DFT results

the aqueous cleavage of the Si-B bond of SiF3-BH3⁻ (a cluster model of boron-doped silicon) by HF, 3 further explicit waters, etchant at 1 mol/L, associative path by PBE0-D3(BJ)/SMD//B3LYP-D4 (remark: this method missed its lab check) → Gibbs energy barrier at 25 °C (largest rise from the reactants or any minimum reached first) 120.1 kJ/mol, log10 of the Eyring rate per bond in s⁻¹ (25 °C, 1 mol/L of etchant) -8.2
zircon-type hafnium(IV) silicate, nearest-neighbor F_O–P_Si pair, charge -1, spin 1/2, about C1 symmetry, nucleus: O with 1 P at 1.70 Å and 2 Hf at 2.11 to 2.16 Å, 1.7 Å from the atom with the most spin by HSE06 (remark: this charge is never the stable one) → principal ¹⁷O hyperfine value (smallest in size) -55.0 MHz, principal ¹⁷O hyperfine value (middle in size) -56.3 MHz, principal ¹⁷O hyperfine value (largest in size) -112 MHz, core-polarization part of the isotropic ¹⁷O hyperfine coupling 14.1 MHz
(110) face of bare tantalum, ordered monolayer of the carboxylic acid C7HF5O2 (R-COOH → RCOO* + ½ H2, R = pentafluorophenyl), Γ = 3.26 molecules nm⁻², 2/cell by BEEF-vdW on rev-vdW-DF2 geometries (remark: not checked against measurements) → work function of the uncoated surface 5.00 eV
clean (-111)-oriented slab of monoclinic ZrO2, etch step *ZrF + HF(g) → *ZrF-F + H (on 1 O), where F is shared with Zr (HF splitting its H-F bond; once the site has reacted with 1 HF), A = 1.33 nm² per surface cell by r²SCAN+rVV10 (remark: the saddle covers only a later part of the step) → zero-point correction to the activation barrier (from the start of the path) -0.01 eV, zero-point correction to the transition-state energy (relative to the separated reactants) 0.11 eV
zinc monoxide (space group P6_3mc), B4 structure, biaxial tension with εxx = εyy and σzz = 0, z ⊥ (0001) by r2SCAN → distance between the Zn-O neighbours that the load stretches most (at 6% biaxial strain) 2.020 Å, distance between the Zn-O neighbours that the load stretches most (at 6.5% biaxial strain) 2.021 Å, distance between the Zn-O neighbours that the load stretches most (at 7% biaxial strain) 2.002 Å, distance between the Zn-O neighbours that the load stretches most (at 8% biaxial strain) 2.020 Å
fluorinated monoclinic ZrO2(-111), with 18.0 F per nm², reaction Zr* + F* + H2(g) → ZrH* + HF(g) at a top Zr atom (originally bonded to 6 F; already out on the surface, 6.4 Å from its lattice site), in a rebuilt form of the surface, 1.33 nm² cell by rev-vdW-DF2//r²SCAN+rVV10 (remark: not checked against measurements; includes a rearrangement of the surface; the surface has many rebuilt forms, and lower ones may exist; the surface is metastable, as it has a lower form) → reaction energy of the ligand's uptake 2.30 eV
a Ge vacancy near the interface of GeO2 on Ge(001), 2.1 Å into the Ge from interface 1, at a site bonded to 4 Ge by HISS (remark: one site in one model; one charge is only metastable; the defect moves or rebonds away from this site; includes a wider rearrangement of the stack; its rebonding leaves an atom further out short of a bond; not converged with the cell's size; the same calculation in HSE06 missed its lab check) → transition level above valence band of Ge (-2/-4) 1.46 eV
am-Ga2O3, Ga atom (bonded to 5 O; to 4 O without the defect; 3.73 Å from the defect) at an O vacancy holding one H (charge -1; as H on metal; the missing O was bonded to 3 Ga; nearest metals Ga at 1.6 Å, Ga at 1.9 Å, Ga at 2.1 Å, Ga at 3.2 Å and Ga at 3.4 Å) by HSE06 on r²SCAN geometries (remark: such values missed their lab check; a learned potential made the glass; metals trap two of the electrons) → quadrupole coupling C_Q of ⁷¹Ga -33.9 MHz
hafnium(IV) oxide (space group Pca2_1), nearest-neighbor Mg_Hf–Sc_Hf pair, charge 0, spin 1/2, about C1 symmetry, nucleus: Hf with 7 O at 2.03 to 2.26 Å, 4.61 Å from the atom with the most spin by DD-PBE0 on HSE06 geometries (remark: a lower, rearranged state exists; the electron may be partly the host's own; the isotropic part lacks core polarization) → isotropic ¹⁷⁷Hf hyperfine coupling a 4.25 MHz, axial ¹⁷⁷Hf hyperfine coupling b (A∥ = a + 2b) 1.46 MHz
lone Re ad-atom directly on AlN(10-10), with no layer in between, unreacted with the surface by PBEsol (remark: the same calculation in r2SCAN+rVV10 missed its lab check) → binding energy against the free atom (positive if bound) 3.41 eV
hexagonal La2O3(0001) hydroxylated to 10.0 OH groups/nm², reacted ClF3 (split into ClF2 (on La) and F (on La)), adsorbate coverage of 0.83 per nm² by r²SCAN on r²SCAN+rVV10 geometries (remark: one of several forms of this termination; the surface is metastable, as it has a lower form; other products may be lower) → shift of the vacuum level by the adsorbate (relative to the adsorbate-free surface) 1.30 eV
reactant complex (RC) of the protolysis Ti(NH2)2Cl2(g) + NH3(g) → Ti(NH2)3Cl(g) + HCl(g), multiplicity = 1 by ωB97X-D3(BJ) → H-Cl distance (bond that the reaction forms) 3.01 Å, H-Cl Mayer bond order (bond that the reaction forms) 0.00
gaseous Nb2(OiPr)8(OMe)2, from the crystal with space group P-1, 1 formula unit per primitive cell, hypothetical packing copied from the Ta analogue by rev-vdW-DF2 → dipole moment 0.00 D, lowest harmonic wavenumber 22 cm-1, mean Nb-O bond length 1.998 Å, mean bridged Nb-Nb distance 3.499 Å
GaN(10-10) with one NH2 adsorbed at each top-layer Ga site and one H at each top-layer N site, surface N atom (bonded to 3 H and Ga; donating an H bond to F, donating an H bond to N; 0.1 Å above the adsorbate-free surface's top heavy atom) beside reacted HF (split into F (with no bond to the surface) and H (on N)), adsorbate coverage of 1.01 per nm² by HSE06 ΔSCF on r²SCAN+rVV10 geometries (remark: its lab check passed, but had no case like this; other products may be lower) → core-level N 1s binding energy (from the vacuum level of the adsorbate-free surface, calibrated to one measured line) 403.96 eV, core-level N 1s binding-energy shift (relative to the substrate's own line) 2.77 eV
(111) surface of TiN with a full NH overlayer where the next nitrogen layer would lie, surface N atom (bonded to H and 3 Ti, and to Hf of the adsorbate; donating an H bond to O; level with the adsorbate-free surface's top heavy atom; one of 3 alike) beside intact adsorbed Hf(OMe)4, adsorbate coverage of 1.08 per nm² by r²SCAN on r²SCAN+rVV10 geometries (remark: an idealized termination) → Bader charge of N (ground state) -1.58 e, Bader charge of N (with the core hole, counting its charge) -1.40 e, range of the initial-state N 1s shifts over the like atoms (highest less lowest) 0.16 eV
amorphous Ga-Zn oxide (Ga:Zn = 1:1), O atom (bonded to 1 Ga and 2 Zn; 3.12 Å from the defect) at interstitial H (charge +1; as a hydroxyl; nearest metals Zn at 2.4 Å, Zn at 2.4 Å, Zn at 2.4 Å, Zn at 2.7 Å and Ga at 2.7 Å) by r2SCAN (remark: such values missed their lab check; a learned potential made the glass) → quadrupole coupling C_Q of ¹⁷O 4.75 MHz, field-gradient asymmetry η 0.59